{"compound": "BaRu2Sb2", "space_group": "I4/mmm", "method": "DFT-r2SCAN", "excess of the DOS just below EF over the DOS just above EF [%]": -3, "DOS on the side of EF with fewer states [per eV per atom]": 0.33}
{"compound": "NbO5P", "space_group": "No. 5", "method": "G₀W₀@r²SCAN", "calculated Eg,dir − Eg (G0W0, no excitonic effects) [eV]": 0.24}
{"compound": "FrCeV2O7", "space_group": "R3m", "method": "DFT-r2SCAN", "volume per atom [Å^3/atom]": 21.5}
{"compound": "Fe2Ca3O5Br2", "space_group": "No. 44", "method": "r²SCAN+U", "ρ [g/cm³]": 4.04, "decomposition energy (negative if stable) [meV atom⁻¹]": 9}
{"compound": "Mo2KO6", "space_group": "No. 123", "method": "r²SCAN+U", "volume per atom [Å^3/atom]": 12.8}
{"compound": "Tl3NaCl4", "space_group": "No. 217", "method": "r²SCAN+rVV10", "ρ [g/cm³]": 6.00, "cohesive energy per atom [eV/atom]": 3.08}
{"compound": "Nb2TiO3", "space_group": "No. 123", "method": "r²SCAN+U", "formation energy per atom [eV/atom]": -2.40}
{"compound": "Al2CuNi", "space_group": "No. 123", "method": "DFT-r2SCAN", "volume per atom [Å^3/atom]": 12.3}